Calculated properties

Crystal & Symmetry & Method & Lightness (L*) & Colour parameter a* & CIELAB yellow-blue coordinate b* & Metric chroma C*_ab \\
\hline
La4SiPS2 & P2/m, No. 10 & r2SCAN+rVV10 & 58 & 2 & -4 & 5 \\
MgNiRh4In2 & P4/mmm & r2SCAN & 81 & 0.00 & 2 & 2 \\
InGa14Al & Amm2 & r2SCAN & 97 & 0.00 & 0.00 & 0.00 \\
Pd4SnTe & Cmcm, No. 63 & r2SCAN & 78 & 4 & 5 & 6 \\
Ca6AgIn2 & P42/mnm & r2SCAN & 86 & 1 & 2 & 2 \\
Po2Se3 & C2/m, No. 12 & r2SCAN+rVV10 & 87 & -1 & -1 & 1 \\
WC-type hafnium monosulfide & P-6m2, No. 187 & r2SCAN & 75 & 1 & 4 & 4 \\
Sc4SiAsTe2 & P2/m & r2SCAN & 68 & 4 & 2 & 4 \\
Sc4Ni2RhAu & R-3m, No. 166 & r2SCAN & 68 & 7 & 8 & 11 \\
Ti2VPtC & P4/mmm, No. 123 & r2SCAN & 77 & 1 & 2 & 2 \\
LaY2SnN & P4/mmm, No. 123 & r2SCAN & 65 & -1 & -8 & 8 \\
Rb3Ag2SnCl9 & P-3m1, No. 164 & r2SCAN+rVV10 & 42 & -5 & 1 & 5 \\
Nb2PdTe6 & C2/m, No. 12 & r2SCAN+rVV10 & 71 & 3 & 1 & 3 \\
Sc3ZrPt2 & Pmc21, No. 26 & r2SCAN & 75 & 0.00 & 8 & 8 \\
Mg2IrGe2 & P4/mbm, No. 127 & r2SCAN & 72 & 0.00 & -1 & 1 \\
indium bismuthide & Fm-3m, No. 225 & r2SCAN+rVV10 & 93 & -1 & 1 & 1 \\
Ca6O5F & C2/m, No. 12 & r2SCAN & 11 & 31 & -12 & 33 \\
Sc2TiZn3 & P4/mmm, No. 123 & r2SCAN & 76 & 1 & 1 & 1 \\
Ir2AgB2 & I4/mmm, No. 139 & r2SCAN & 81 & 2 & -2 & 2 \\
Ta4Ir5Al & Pmmm, No. 47 & r2SCAN & 76 & -1 & -3 & 3 \\
Ca2Cu7Ga3 & P2/m, No. 10 & r2SCAN & 83 & 6 & 11 & 12 \\
SmGa & Cmcm & r2SCAN & 71 & 1 & 1 & 2 \\
La3Pt4In2Ge2 & P-3m1, No. 164 & r2SCAN & 77 & 0.00 & 10 & 10 \\
SmOs2B2 & Fddd, No. 70 & r2SCAN & 77 & -3 & 8 & 9 \\
SrZnIn & P63/mmc, No. 194 & r2SCAN & 80 & 2 & 26 & 27 \\
CaNiGeSi & Cmcm & r2SCAN & 69 & 3 & 0.00 & 3 \\
Ni2Rh2GeSi & P4mm, No. 99 & r2SCAN & 74 & 1 & 3 & 3 \\
Y3Ir2In3 & P-62m, No. 189 & r2SCAN & 80 & 0.00 & 6 & 6 \\
Sc2Zn5Sn & Cmcm, No. 63 & r2SCAN & 77 & 3 & 2 & 4 \\
Pt8Cu2Au & C2/m, No. 12 & r2SCAN & 88 & 0.00 & 4 & 4 \\
Mg2Ag9Zn & P4/mmm & r2SCAN & 94 & -2 & 27 & 27 \\
LuAgPb & P-62m & r2SCAN & 78 & -2 & -2 & 2 \\